Simulation summary

ωB97M-V/SMD//B3LYP-D4 gives the second transition state in the aqueous cleavage of the Si-O bond of Si(OH)2-O in the ring Si(OH)2O(SiH2O) (a cluster model of strained SiO2) by HF2⁻ with NH4⁺ (3 further explicit waters, etchant at 1 mol/L, its parts already together, associative path; at this point: Si-O breaks and H transfer) a Wiberg bond order (WBO) of the silicon–oxygen bond to the leaving group of 0.29, an IAO net charge q(Si) of the central atom of 1.92 e and a net atomic charge of the leaving O from IAO population analysis of -1.00 e. ωB97M-V/SMD//B3LYP-D4 predicts that the TS3 structure on the Si–O cleavage pathway of SiF3-OSi(OH)3 (a molecular model of SiO2) reacting with H3PO4 in water (no further explicit waters, etchant at 1 mol/L, associative path; at this point: Si-O breaks) has a Wiberg bond order (WBO) of the silicon–oxygen bond to the leaving group of 0.23, an IAO net charge q(Si) of the central atom of 2.10 e and a net atomic charge of the leaving O from IAO population analysis of -0.85 e. ωB97M-V/SMD//B3LYP-D4 gives the transition state in the aqueous cleavage of the Si-O bond of Si(C(CH3)3)(CH3)2-OSiH3 (a cluster model of a silylated oxide or low-k film) by water (helped by H3PO4) (3 further explicit waters, etchant at 1 mol/L, direct path with no adduct; at this point: Si-O forms, Si-O breaks and 2 H transfers) a Wiberg bond order (WBO) of the silicon–oxygen bond to the leaving group of 0.20, an IAO net charge q(Si) of the central atom of 1.46 e, a net atomic charge of the leaving O from IAO population analysis of -0.87 e and a Wiberg bond index of the forming Si–O bond of 0.43. ωB97M-V/SMD//B3LYP-D4 gives the second transition-state structure for breaking the Si-O bond between Si(OSiH3)F2 and OSiH3 in a SiO2 cluster model through acid hydrolysis by H3O⁺ in aqueous solution (6 further explicit waters, etchant at 1 mol/L, associative path; at this point: H transfer) a Wiberg bond order (WBO) of the silicon–oxygen bond to the leaving group of 0.71, an IAO net charge q(Si) of the central atom of 1.95 e and a net atomic charge of the leaving O from IAO population analysis of -1.01 e. ωB97M-V/SMD//B3LYP-D4 gives the intermediate in the aqueous cleavage of the Si-O bond of Si(CH3)2-O in the ring Si(CH3)2O(SiH2O) (a cluster model of a low-k organosilicate) by F⁻ (3 further explicit waters, etchant at 1 mol/L, associative path; at this point: adduct) a Wiberg bond order (WBO) of the silicon–oxygen bond to the leaving group of 0.41, an IAO net charge q(Si) of the central atom of 1.68 e, a net atomic charge of the leaving O from IAO population analysis of -1.10 e and a Wiberg bond order of the new Si–F bond of 0.42. ωB97M-V/SMD//B3LYP-D4 predicts that the second transition state in the aqueous cleavage of the Si-O bond of Si(OH)3-OSi(NH2)3 (a cluster model of silicon oxynitride) by HF with H3O⁺ (3 further explicit waters, etchant at 1 mol/L, its parts already together, associative path; at this point: Si-O breaks and H transfer) has a Wiberg bond order (WBO) of the silicon–oxygen bond to the leaving group of 0.28, an IAO net charge q(Si) of the central atom of 1.93 e and a net atomic charge of the leaving O from IAO population analysis of -0.92 e. ωB97M-V/SMD//B3LYP-D4 gives the intermediate in the aqueous cleavage of the Si-O bond of Si(CH3)2(OH)-OSi(OH)3 (a cluster model of a low-k organosilicate) by HF2⁻ with NH4⁺ (3 further explicit waters, etchant at 1 mol/L, its parts already together, associative path; at this point: adduct) a Wiberg bond order (WBO) of the silicon–oxygen bond to the leaving group of 0.69, an IAO net charge q(Si) of the central atom of 1.69 e, a net atomic charge of the leaving O from IAO population analysis of -1.00 e and a Wiberg bond order of the new Si–F bond of 0.36. ωB97M-V/SMD//B3LYP-D4 predicts that the third transition state in the aqueous cleavage of the Si-O bond of Si(OH)3-OSi(CH3)3 (a cluster model of a silylated oxide or low-k film) by water (helped by H3PO4) (3 further explicit waters, etchant at 1 mol/L, associative path; at this point: Si-O breaks) has a Wiberg bond order (WBO) of the silicon–oxygen bond to the leaving group of 0.20, an IAO net charge q(Si) of the central atom of 1.91 e and a net atomic charge of the leaving O from IAO population analysis of -0.85 e.